Computed values

Calculations on Ga<sub>4</sub>N<sub>2</sub>AsSb [Pmm2] with GGA-PBEsol (remark: without LO-TO splitting) yield a top optical phonon of 606 cm⁻¹.
Calculations on a 2D sheet of ScSb<sub>3</sub>Se<sub>4</sub>Te<sub>2</sub> (uniaxial strain ε<sub>yy</sub> = +1%, y in-plane and ⊥ shortest lattice vector) with HSE06 yield a calculated smallest direct gap of 1.650 eV.
With HSE06, we obtain for MoMnAs<sub>2</sub> [Pmn2<sub>1</sub>] (up-up-down-down antiferromagnetic order) a calculated band gap of 0.0 eV.
With r²SCAN, we obtain for AlGa<sub>4</sub>In<sub>2</sub>Sb<sub>7</sub> [R3m] a volume of 31 Å³ per atom.
With GGA-PBEsol, we obtain for YSi2 [Fm-3m] an energy of formation of 0.2 eV per atom.
With LDA, we obtain for 211 MAX phase AlTi<sub>2</sub>C (-1% [1-100] uniaxial strain) a density of states within about 0.2 eV of the Fermi level of 0.333 states/eV per atom, an energy relative to the unstrained cell of 1.327 meV/atom and a uniaxial stress, positive in tension of -3.173 GPa.
Calculations on TlAgO<sub>2</sub> [R-3m] with SCAN+rVV10 yield a density of states within about 0.2 eV of the Fermi level of 0.234 states/eV per atom and a mean Fermi velocity of 2.193 10⁵ m/s.
Calculations on NiCoFe<sub>5</sub> [R3m] ((10-10) plane strained biaxially by +4.5%, remaining dimensions unchanged) with r²SCAN yield a density of states within about 0.2 eV of the Fermi level of 0.841 states/eV per atom, a spin polarisation near the Fermi level of -68.94 % and a largest spin moment on one atom of 2.838 μB.
With optPBE-vdW, we obtain for NbTa<sub>2</sub>Te<sub>4</sub> [Pm] an energy of formation of -0.3 eV per atom.
Calculations on Zn<sub>4</sub>HgSSe<sub>4</sub> [I-4m2] with PET-OMat-S (machine-learned potential) yield an elastic constant C44 of 33.97 GPa, a Poisson's ratio (Hill average) of 0.305, a longitudinal speed of sound in a polycrystal of 3.962 km/s, a transverse speed of sound in a polycrystal of 2.099 km/s and an elastic Debye temperature of 241.5 K.
Calculations on Zn<sub>5</sub>Ag [Cmmm] (-2.4% biaxial strain parallel to (001)) with vdW-DF-cx yield a density of states within about 0.2 eV of the Fermi level of 0.295 states/eV per atom.
Calculations on HgSrAs [P-6m2] with PET-OMAD-S (machine-learned potential) yield a volume of 27 Å³ per atom.